First-principles data

P42/nmc HfO2(101) on R-3m RbSmO2(0001) by r2SCAN+rVV10 -> work of separation (WoS) 0.26 J/m², closest atomic contact across the interface 3.23 angstrom, interface dipole (ID) 0.73 eV
NbIr(100) on a Ga2AsP(100) [zincblende (110)] substrate by r2SCAN+rVV10 with HSE06 band edges (remark: this method failed a lab check: a barrier's change between two metals on one substrate) -> Schottky barrier height for electrons 1.02 eV, Schottky barrier height for holes 0.74 eV